Relaxed structures from a DFT study of chd adsorbed on Rh(111) precovered with 1.3 hfac per nm²

They can include metastable forms and reference structures, such as a clean host or a free molecule. Learned potentials proposed many of the starting structures, and made any amorphous part.

A slab (C16F12H10O4Rh100), relaxed in rev-vdW-DF2 with the first 50 atoms held:
142
Lattice="13.4753 0 0 -6.7377 11.67 0 0 0 25" pbc="T T F"
Rh 0 1.556 6
Rh 2.695 1.556 6
Rh 5.39 1.556 6
Rh 8.085 1.556 6
Rh 10.78 1.556 6
Rh -1.347 3.89 6
Rh 1.348 3.89 6
Rh 4.043 3.89 6
Rh 6.738 3.89 6
Rh 9.433 3.89 6
Rh -2.695 6.224 6
Rh 0 6.224 6
Rh 2.695 6.224 6
Rh 5.39 6.224 6
Rh 8.085 6.224 6
Rh -4.043 8.558 6
Rh -1.347 8.558 6
Rh 1.348 8.558 6
Rh 4.043 8.558 6
Rh 6.738 8.558 6
Rh -5.39 10.892 6
Rh -2.695 10.892 6
Rh 0 10.892 6
Rh 2.695 10.892 6
Rh 5.39 10.892 6
Rh 1.348 0.778 8.2
Rh 4.043 0.778 8.2
Rh 6.738 0.778 8.2
Rh 9.433 0.778 8.2
Rh 12.128 0.778 8.2
Rh 0 3.112 8.2
Rh 2.695 3.112 8.2
Rh 5.39 3.112 8.2
Rh 8.085 3.112 8.2
Rh 10.78 3.112 8.2
Rh -1.347 5.446 8.2
Rh 1.348 5.446 8.2
Rh 4.043 5.446 8.2
Rh 6.738 5.446 8.2
Rh 9.433 5.446 8.2
Rh -2.695 7.78 8.2
Rh 0 7.78 8.2
Rh 2.695 7.78 8.2
Rh 5.39 7.78 8.2
Rh 8.085 7.78 8.2
Rh -4.043 10.114 8.2
Rh -1.347 10.114 8.2
Rh 1.348 10.114 8.2
Rh 4.043 10.114 8.2
Rh 6.738 10.114 8.2
Rh 6.734 2.331 10.346
Rh 5.389 4.665 10.346
Rh -0.001 0.003 10.352
Rh 2.697 0.016 10.374
Rh 1.354 2.342 10.369
Rh 4.051 2.308 10.409
Rh 9.414 2.327 10.384
Rh 12.119 2.335 10.354
Rh -2.692 4.681 10.36
Rh 0.025 4.657 10.39
Rh 2.695 4.661 10.359
Rh 8.083 4.681 10.362
Rh -1.348 6.993 10.369
Rh 1.361 7 10.414
Rh 4.045 7.001 10.351
Rh 6.725 6.988 10.413
Rh 9.428 7.006 10.385
Rh -5.37 9.322 10.369
Rh -2.695 9.333 10.362
Rh 0.013 9.314 10.375
Rh 2.695 9.34 10.369
Rh 5.4 9.331 10.36
Rh -1.345 11.66 10.351
Rh 1.349 11.658 10.359
Rh 4.017 11.658 10.389
Rh -0.034 1.559 12.512
Rh 8.088 1.627 12.538
Rh 10.778 1.567 12.522
Rh -1.359 3.903 12.523
Rh 4.072 3.881 12.54
Rh 6.745 3.925 12.503
Rh 9.45 3.888 12.507
Rh -0.018 6.215 12.523
Rh 2.699 6.291 12.543
Rh -1.346 8.569 12.513
Rh 4.069 8.601 12.498
Rh 6.739 8.59 12.528
Rh -5.409 10.915 12.506
Rh -2.701 10.903 12.5
Rh 5.396 10.916 12.518
Rh 2.701 1.554 12.583
Rh 5.429 1.561 12.582
Rh -2.726 6.218 12.632
Rh 5.364 6.231 12.591
Rh 8.082 6.201 12.626
Rh 1.328 8.566 12.59
Rh -0.036 10.873 12.559
Rh -4.035 8.613 12.694
Rh 1.352 3.902 12.754
Rh 2.682 10.912 12.755
O 6.85 1.294 14.248
O 3.965 5.927 14.255
C 3.74 4.563 14.468
H 6.922 8.674 14.522
C 0.311 11.598 14.469
O 2.321 1.836 14.566
C -3.462 6.55 14.635
O 1.69 8.851 14.573
C 2.279 4.292 14.668
C 8.61 6.077 14.688
C -3.281 7.995 14.705
C 1.768 11.304 14.674
C 1.689 2.983 14.755
C -4.385 8.896 14.813
C 2.34 9.989 14.761
H 8.54 5.007 14.937
H -2.275 8.372 14.924
H -2.684 5.933 15.114
H -4.141 9.932 15.072
H 9.062 0.439 15.17
H 1.735 5.108 15.16
F 5.985 4.24 15.291
C 7.739 8.41 15.271
F 4.306 8.741 15.337
F -0.286 1.758 15.36
F -1.92 11.461 15.365
H 6.657 6.549 15.526
C 4.662 4.061 15.59
C 7.69 6.915 15.57
C -0.619 11.143 15.604
C 0.477 2.832 15.687
F -0.332 3.922 15.7
C 3.557 9.82 15.682
F 4.377 10.899 15.698
F -0.567 9.809 15.827
F 4.49 2.766 15.883
H 7.419 8.999 16.148
H 8.032 6.759 16.614
F 4.433 4.775 16.727
F 6.465 0.086 16.764
F 0.909 2.639 16.956
F 3.135 9.616 16.953

A slab (C16F12H10O4Rh100), relaxed in rev-vdW-DF2 with the first 50 atoms held:
142
Lattice="13.4753 0 0 -6.7377 11.67 0 0 0 25" pbc="T T F"
Rh 0 1.556 6
Rh 2.695 1.556 6
Rh 5.39 1.556 6
Rh 8.085 1.556 6
Rh 10.78 1.556 6
Rh -1.347 3.89 6
Rh 1.348 3.89 6
Rh 4.043 3.89 6
Rh 6.738 3.89 6
Rh 9.433 3.89 6
Rh -2.695 6.224 6
Rh 0 6.224 6
Rh 2.695 6.224 6
Rh 5.39 6.224 6
Rh 8.085 6.224 6
Rh -4.043 8.558 6
Rh -1.347 8.558 6
Rh 1.348 8.558 6
Rh 4.043 8.558 6
Rh 6.738 8.558 6
Rh -5.39 10.892 6
Rh -2.695 10.892 6
Rh 0 10.892 6
Rh 2.695 10.892 6
Rh 5.39 10.892 6
Rh 1.348 0.778 8.2
Rh 4.043 0.778 8.2
Rh 6.738 0.778 8.2
Rh 9.433 0.778 8.2
Rh 12.128 0.778 8.2
Rh 0 3.112 8.2
Rh 2.695 3.112 8.2
Rh 5.39 3.112 8.2
Rh 8.085 3.112 8.2
Rh 10.78 3.112 8.2
Rh -1.347 5.446 8.2
Rh 1.348 5.446 8.2
Rh 4.043 5.446 8.2
Rh 6.738 5.446 8.2
Rh 9.433 5.446 8.2
Rh -2.695 7.78 8.2
Rh 0 7.78 8.2
Rh 2.695 7.78 8.2
Rh 5.39 7.78 8.2
Rh 8.085 7.78 8.2
Rh -4.043 10.114 8.2
Rh -1.347 10.114 8.2
Rh 1.348 10.114 8.2
Rh 4.043 10.114 8.2
Rh 6.738 10.114 8.2
Rh 13.472 0.001 10.347
Rh -2.692 4.671 10.349
Rh 4.051 7 10.344
Rh 5.393 9.331 10.347
Rh 2.677 -0.001 10.411
Rh 8.107 0.002 10.389
Rh 1.342 2.339 10.372
Rh 4.022 2.319 10.371
Rh 6.741 2.332 10.359
Rh 9.433 2.331 10.356
Rh 12.116 2.331 10.366
Rh 0.022 4.648 10.389
Rh 2.694 4.657 10.361
Rh 5.386 4.657 10.352
Rh 8.082 4.684 10.377
Rh -1.338 7.001 10.353
Rh 1.37 6.995 10.383
Rh 6.73 6.976 10.408
Rh 9.426 7.008 10.367
Rh -2.72 9.325 10.39
Rh 0 9.343 10.351
Rh 8.087 9.327 10.356
Rh 2.703 9.358 10.382
Rh -1.349 11.662 10.363
Rh 4.059 11.666 10.419
Rh -0.038 1.595 12.502
Rh 5.396 1.56 12.511
Rh -1.362 3.905 12.52
Rh 6.737 3.884 12.504
Rh 9.449 3.919 12.499
Rh -2.663 6.227 12.502
Rh 0.004 6.234 12.517
Rh 2.69 6.298 12.544
Rh -1.338 8.563 12.52
Rh 1.32 8.563 12.512
Rh 4.034 8.583 12.496
Rh -2.69 10.89 12.523
Rh -0.015 10.895 12.543
Rh -5.397 10.954 12.539
Rh 2.707 1.565 12.588
Rh 8.069 1.605 12.607
Rh 10.74 1.578 12.62
Rh 4.074 3.871 12.558
Rh 5.352 6.225 12.588
Rh 8.074 6.22 12.584
Rh 6.708 8.54 12.55
Rh 5.436 10.889 12.566
Rh -4.043 8.564 12.745
Rh 2.691 10.869 12.718
Rh 1.357 3.909 12.763
O 3.93 5.963 14.251
O 6.842 10.583 14.265
C 3.733 4.596 14.471
C 7.068 9.221 14.476
H 0.072 10.886 14.522
C 9.912 1.336 14.629
O 2.359 1.846 14.574
O 8.476 6.493 14.563
C 8.519 1.819 14.669
C 2.277 4.299 14.677
C -4.946 8.948 14.667
C 3.355 11.569 14.745
C 1.71 2.982 14.766
C -4.363 7.637 14.752
C 2.249 10.673 14.84
H 8.446 2.894 14.9
H 4.355 11.205 14.989
H 10.7 1.975 15.06
H 2.485 9.644 15.13
H 1.721 5.103 15.174
H -4.399 9.761 15.159
F 4.835 8.916 15.341
C 0.89 11.168 15.265
F -0.243 1.723 15.358
F 5.968 4.449 15.356
F -2.394 6.4 15.354
C 7.575 0.999 15.538
H 6.545 1.373 15.455
C 4.668 4.138 15.601
C 6.162 8.72 15.613
C 0.5 2.811 15.695
F -0.328 3.884 15.709
C -3.147 7.481 15.679
F -2.33 8.565 15.684
F 4.604 2.808 15.827
F 6.323 7.422 15.894
H 0.565 10.596 16.154
H 7.882 1.171 16.59
F 6.421 9.424 16.75
F 4.329 4.759 16.762
F 0.93 2.617 16.964
F -3.576 7.297 16.951

A slab (C16F12H10O4Rh100), relaxed in rev-vdW-DF2 with the first 50 atoms held:
142
Lattice="13.4753 0 0 -6.7377 11.67 0 0 0 25" pbc="T T F"
Rh 0 1.556 6
Rh 2.695 1.556 6
Rh 5.39 1.556 6
Rh 8.085 1.556 6
Rh 10.78 1.556 6
Rh -1.347 3.89 6
Rh 1.348 3.89 6
Rh 4.043 3.89 6
Rh 6.738 3.89 6
Rh 9.433 3.89 6
Rh -2.695 6.224 6
Rh 0 6.224 6
Rh 2.695 6.224 6
Rh 5.39 6.224 6
Rh 8.085 6.224 6
Rh -4.043 8.558 6
Rh -1.347 8.558 6
Rh 1.348 8.558 6
Rh 4.043 8.558 6
Rh 6.738 8.558 6
Rh -5.39 10.892 6
Rh -2.695 10.892 6
Rh 0 10.892 6
Rh 2.695 10.892 6
Rh 5.39 10.892 6
Rh 1.348 0.778 8.2
Rh 4.043 0.778 8.2
Rh 6.738 0.778 8.2
Rh 9.433 0.778 8.2
Rh 12.128 0.778 8.2
Rh 0 3.112 8.2
Rh 2.695 3.112 8.2
Rh 5.39 3.112 8.2
Rh 8.085 3.112 8.2
Rh 10.78 3.112 8.2
Rh -1.347 5.446 8.2
Rh 1.348 5.446 8.2
Rh 4.043 5.446 8.2
Rh 6.738 5.446 8.2
Rh 9.433 5.446 8.2
Rh -2.695 7.78 8.2
Rh 0 7.78 8.2
Rh 2.695 7.78 8.2
Rh 5.39 7.78 8.2
Rh 8.085 7.78 8.2
Rh -4.043 10.114 8.2
Rh -1.347 10.114 8.2
Rh 1.348 10.114 8.2
Rh 4.043 10.114 8.2
Rh 6.738 10.114 8.2
Rh -4.036 7.001 10.343
Rh 4.049 7.004 10.342
Rh 6.738 7.007 10.348
Rh 2.691 9.34 10.349
Rh 8.085 0.008 10.369
Rh 1.348 2.34 10.354
Rh 4.048 2.325 10.351
Rh 6.747 2.343 10.364
Rh 9.414 2.337 10.391
Rh 12.124 2.331 10.365
Rh -0.003 4.694 10.397
Rh 2.699 4.687 10.383
Rh 5.408 4.663 10.364
Rh 8.091 4.691 10.409
Rh 10.778 4.662 10.365
Rh -1.338 6.992 10.372
Rh 1.342 7.001 10.363
Rh -2.7 9.32 10.41
Rh -0.015 9.322 10.363
Rh 5.367 9.344 10.405
Rh 8.08 9.34 10.362
Rh -4.069 11.652 10.392
Rh -1.354 11.662 10.354
Rh 4.052 11.664 10.382
Rh 6.739 11.66 10.372
Rh 5.368 1.54 12.52
Rh 0.021 1.586 12.511
Rh 2.707 1.562 12.53
Rh 10.793 1.567 12.531
Rh -1.339 3.879 12.529
Rh 1.368 3.885 12.526
Rh 4.058 3.853 12.513
Rh -2.667 6.183 12.504
Rh 2.77 6.174 12.535
Rh 5.424 6.178 12.497
Rh -3.981 8.525 12.533
Rh -2.691 10.901 12.523
Rh -0.006 10.878 12.507
Rh 2.698 10.889 12.497
Rh 6.766 3.875 12.612
Rh 9.445 3.902 12.634
Rh 8.113 6.269 12.566
Rh 4.038 8.51 12.576
Rh 6.713 8.534 12.553
Rh -1.32 8.565 12.581
Rh 1.366 8.601 12.559
Rh 5.386 10.88 12.583
Rh 8.073 1.494 12.689
Rh 0.035 6.229 12.779
Rh -5.386 10.883 12.761
O 3.142 7.425 14.236
O 8.581 7.615 14.248
H 10.591 1.398 14.515
C 1.868 7.952 14.461
C 7.5 8.474 14.472
C 7.49 3.519 14.621
O -1.19 8.19 14.576
O 5.796 11.021 14.572
C 7.312 2.078 14.699
C 8.884 3.997 14.694
C 0.872 6.855 14.667
C -5.504 9.884 14.674
C 8.417 1.181 14.803
C -0.543 7.059 14.791
C -6.368 11.029 14.761
H 6.305 1.694 14.911
H 8.94 5.061 14.953
H 8.172 0.147 15.055
H 6.702 4.146 15.069
H 1.278 5.971 15.174
H -4.528 9.966 15.169
C 9.768 1.663 15.259
F 6.255 6.612 15.35
F 0.229 1.679 15.36
F 2.941 9.885 15.402
H 10.837 3.524 15.522
C 9.807 3.154 15.565
F -2.59 6.098 15.554
C 6.643 7.897 15.609
C 1.955 8.971 15.606
C 0.811 0.496 15.694
F 2.151 0.689 15.715
F -0.775 4.896 15.833
C -1.262 6.163 15.801
F 0.804 9.654 15.799
F 5.54 8.612 15.864
H 10.092 1.064 16.13
H 9.466 3.304 16.611
F 7.376 7.848 16.756
F 2.244 8.337 16.772
F 0.423 0.212 16.96
F -1.113 6.68 17.045

A slab (C16F12H10O4Rh100), relaxed in rev-vdW-DF2 with the first 50 atoms held:
142
Lattice="13.4753 0 0 -6.7377 11.67 0 0 0 25" pbc="T T F"
Rh 0 1.556 6
Rh 2.695 1.556 6
Rh 5.39 1.556 6
Rh 8.085 1.556 6
Rh 10.78 1.556 6
Rh -1.347 3.89 6
Rh 1.348 3.89 6
Rh 4.043 3.89 6
Rh 6.738 3.89 6
Rh 9.433 3.89 6
Rh -2.695 6.224 6
Rh 0 6.224 6
Rh 2.695 6.224 6
Rh 5.39 6.224 6
Rh 8.085 6.224 6
Rh -4.043 8.558 6
Rh -1.347 8.558 6
Rh 1.348 8.558 6
Rh 4.043 8.558 6
Rh 6.738 8.558 6
Rh -5.39 10.892 6
Rh -2.695 10.892 6
Rh 0 10.892 6
Rh 2.695 10.892 6
Rh 5.39 10.892 6
Rh 1.348 0.778 8.2
Rh 4.043 0.778 8.2
Rh 6.738 0.778 8.2
Rh 9.433 0.778 8.2
Rh 12.128 0.778 8.2
Rh 0 3.112 8.2
Rh 2.695 3.112 8.2
Rh 5.39 3.112 8.2
Rh 8.085 3.112 8.2
Rh 10.78 3.112 8.2
Rh -1.347 5.446 8.2
Rh 1.348 5.446 8.2
Rh 4.043 5.446 8.2
Rh 6.738 5.446 8.2
Rh 9.433 5.446 8.2
Rh -2.695 7.78 8.2
Rh 0 7.78 8.2
Rh 2.695 7.78 8.2
Rh 5.39 7.78 8.2
Rh 8.085 7.78 8.2
Rh -4.043 10.114 8.2
Rh -1.347 10.114 8.2
Rh 1.348 10.114 8.2
Rh 4.043 10.114 8.2
Rh 6.738 10.114 8.2
Rh 6.736 2.333 10.345
Rh 5.384 4.665 10.346
Rh 4.045 6.999 10.348
Rh -0.002 0.003 10.354
Rh 2.697 0.016 10.374
Rh 1.344 2.34 10.37
Rh 4.045 2.31 10.407
Rh 9.422 2.324 10.393
Rh 12.095 2.326 10.394
Rh 0.015 4.647 10.39
Rh -2.695 4.681 10.36
Rh 2.692 4.657 10.36
Rh 8.081 4.681 10.36
Rh -1.351 6.993 10.369
Rh 1.36 6.99 10.392
Rh 6.723 6.986 10.411
Rh 9.427 7.007 10.385
Rh -5.373 9.321 10.37
Rh -2.7 9.334 10.364
Rh -0.004 9.328 10.352
Rh 2.695 9.348 10.37
Rh 5.399 9.329 10.361
Rh -1.34 11.662 10.363
Rh 1.349 11.664 10.354
Rh 4.028 11.666 10.373
Rh -0.034 1.56 12.513
Rh 8.06 1.633 12.512
Rh -1.362 3.913 12.524
Rh 4.065 3.885 12.544
Rh 6.735 3.929 12.501
Rh 9.438 3.906 12.5
Rh -0.014 6.226 12.525
Rh -1.333 8.575 12.514
Rh 1.327 8.551 12.51
Rh 4.046 8.594 12.507
Rh 6.733 8.582 12.53
Rh -5.401 10.913 12.502
Rh -2.694 10.905 12.502
Rh 5.409 10.895 12.505
Rh 2.692 1.557 12.588
Rh 5.421 1.575 12.57
Rh 10.743 1.558 12.619
Rh -2.724 6.226 12.633
Rh 5.359 6.236 12.594
Rh 8.078 6.205 12.628
Rh 2.692 6.301 12.554
Rh -0.021 10.873 12.599
Rh -4.034 8.614 12.695
Rh 2.687 10.862 12.689
Rh 1.35 3.913 12.752
O 6.987 1.309 14.299
O 3.97 5.941 14.264
C 3.744 4.574 14.468
H 6.909 8.667 14.528
C 0.369 11.634 14.522
O 10.086 1.214 14.564
O 2.29 1.849 14.568
C -3.466 6.547 14.635
C 1.707 11.011 14.647
C 2.284 4.307 14.665
C 8.607 6.072 14.688
C -3.289 7.992 14.706
C 3.031 11.602 14.698
C 1.679 3.007 14.756
C -4.394 8.892 14.813
H 8.537 5.002 14.94
H -2.284 8.372 14.922
H -2.69 5.928 15.114
H -4.152 9.928 15.073
H 1.655 10.022 15.11
H 1.742 5.126 15.155
F 5.32 11.025 15.222
F 5.986 4.24 15.294
C 7.731 8.404 15.272
F -0.317 1.833 15.365
F -1.887 11.53 15.371
H 6.654 6.54 15.525
C 4.664 4.063 15.588
C 7.687 6.909 15.57
F 3.814 9.494 15.626
C 4.024 10.836 15.597
C -0.604 11.179 15.622
C 0.465 2.886 15.69
F -0.319 3.996 15.698
F -0.58 9.827 15.799
F 4.486 2.765 15.87
H 7.415 8.992 16.151
H 8.029 6.753 16.614
F 4.433 4.767 16.732
F 6.473 0.068 16.808
F 3.919 11.286 16.868
F 0.895 2.69 16.96
